crystal	symmetry	case	functional	result	measured
Ra3Fe4CrO12	C2	-	r2SCAN+U	calculated least direct gap 2.13 eV	-
BaCaCdP2	Cmc21	-	DFT-HSE06	volume 26.6 Å³ per atom	-
LiNdO₂	P3m1	-	DFT-r2SCAN	energy of formation -2.89 eV per atom	-
Ni₂Zn₂B	C2/m	-	DFT-r2SCAN	volume 10.7 Å³ per atom	-
BaZnSn₂Se₆	P1	-	DFT-r2SCAN	net moment 0.00 μB per atom	-
LiCuNbO₄	C2/c	-	DFT (LDA)	density 4.98 g/cm³	-
NaCrBr₃	Pnma	-	HSE06+D3	calculated least direct gap 2.08 eV; density 4.30 g/cm³	-
orthorhombic YMO	Pnma	double counting: following, kelvin: 600	PBEsol+DMFT at 600 K	magnetic ions' share of the states at the poorer edge of that gap 65 %	-
strontium fluoroberyllate	P4/nbm	-	DFT-PBE	calculated least direct gap 6.95 eV	-
Ti2CN	R-3m	-	DFT-r2SCAN	density 5.16 g/cm³; energy above competing phases -14 meV/atom; cohesive energy 6.94 eV/atom; states at Fermi level 0.33 per eV per atom	-
ordered Cs₀.₅Rb₀.₅I	R3̄m	-	r2SCAN+rVV10	net moment 0.00 μB per atom	-
anticotunnite lithium sulphide	-	-	DFT-r2SCAN	energy of formation -1.45 eV per atom	Li2S (Fm-3m): formation enthalpy -441.4 kJ/mol (298.15 K)